PtRu₃La₂ (R3̄m, #166), keeping the La₂Ru₃Co lattice; DFT (PBEsol); average nearest-neighbour interatomic distance: 2.799 Å; average distance from the Pt site to its 6 nearest neighbors: 2.658 Å
Ni₂TaSi₂ (I4/mmm, #139); DFT (PBEsol) (remark: without LO-TO splitting); ω_max(Γ): 562 cm^-1
Mn₂F₃I (Cm, #8); DFT-LDA (remark: not the ground state; doubtful); electron effective mass: 4.00 mₑ
ZnNa₄ (I4/mmm, #139); MS-PBEl (remark: doubtful); near-Fermi-level density of states (DOS, window half-width ≈ 0.2 eV): 0.455 states/eV per atom